{"compound": "ordered K0.5Na2.5Bi", "space_group": "P3m1, no. 156", "method": "r2SCAN+rVV10", "mean electron mass [electron masses]": 0.06}
{"compound": "VNi9Al2", "space_group": "P4/mmm, no. 123", "method": "DFT (r2SCAN)", "electrons per atom (filled shells, V 3d)": 3.9, "band centre from the Fermi level (filled shells, V 3d) [eV]": -2.87, "electrons per atom (filled shells, Ni 3d)": 8.9, "band centre from the Fermi level (filled shells, Ni 3d) [eV]": -2.13, "electrons per atom (filled shells, Al 3p)": 2.4, "band centre from the Fermi level (filled shells, Al 3p) [eV]": -4.36}
{"compound": "Co2IrO6", "space_group": "P42/mnm, no. 136", "method": "r2SCAN+U", "largest spin moment within a sphere [μB]": 0.25, "best other order less best altermagnet [meV per magnetic atom]": -731}
{"compound": "ordered GaSb0.75As0.25", "space_group": "I-42m, no. 121", "method": "GW (G₀W₀@r2SCAN)", "calculated least direct gap [eV]": 0.84, "quasiparticle weight at valence top": 0.76, "quasiparticle weight at conduction bottom": 0.76, "calculated band gap with spin-orbit coupling [eV]": 0.65, "calculated least direct gap with spin-orbit coupling [eV]": 0.65, "experiment": "GaSb0.75As0.25 (alloy, F-43m): band gap = 0.68 eV (polycrystal, 300 K, optical)"}
{"compound": "ordered Ba0.2Ca0.8Pd", "space_group": "P4/mmm, no. 123", "method": "DFT (r2SCAN)", "resistivity times mean free path along worst axis [×10⁻¹⁶ Ω m²]": 30.2}
{"compound": "Pd3GaBi2", "space_group": "Cmc21, no. 36", "method": "DFT (r2SCAN)", "unscreened plasma energy of free electrons [eV]": 3.59, "lowest plasmon [eV]": 11.11, "plasmonic quality −ε1/ε2 at 633 nm": 0.45, "sunlight absorbed by an opaque piece [%]": 33, "daylight through a 10 nm film [%]": 24, "width of hyperbolic range [eV]": 0.00}
{"compound": "Ag2Te2S5", "space_group": "Ima2, no. 46", "method": "r2SCAN+rVV10", "shear modulus [GPa]": 9.3, "Young's modulus [GPa]": 25.3, "Poisson ratio": 0.36, "density [g/cm³]": 4.73, "hydrostatic bulk modulus [GPa]": 26.9, "universal anisotropy index": 2.4}
{"compound": "Y3Mg3CuSn2", "space_group": "P-62m, no. 189", "method": "DFT (r2SCAN)", "mean Bader charge (Y) [e]": 1.53, "mean Bader charge (Mg) [e]": 1.36, "mean Bader charge (Cu) [e]": -3.41, "mean Bader charge (Sn) [e]": -2.63}